Simulation summary

[PBEsol] Zr₂Nb (No. 139): density of states within about 0.2 eV of the Fermi level = 1.648 states/eV per atom, mean Fermi velocity = 3.499 10⁵ m/s, Drude plasma energy (mean over directions) = 5.938 eV, Drude plasma energy (in the basal plane) = 6.433 eV, Drude plasma energy (along c) = 4.796 eV, resistivity times mean free path, ρλ (mean over directions) = 6.125 10⁻¹⁶ Ω m²
[HSE06] V5Mg (Cmmm): density of states within about 0.2 eV of the Fermi level = 0.588 states/eV per atom
[rVV10] Zr₃SSe₃Te₂ (No. 156): density of states within about 0.2 eV of the Fermi level = 0.257 states/eV per atom, shear modulus (Hill average) = 19.56 GPa, Young's modulus (Hill average) = 48.89 GPa, elastic constant C11 = 87.18 GPa, elastic constant C12 = 19.68 GPa, elastic constant C13 = 13.54 GPa
[revTPSS] HfTaB₄ (No. 191), lattice fixed to that of HfZrB₄: density of states within about 0.2 eV of the Fermi level = 0.238 states/eV per atom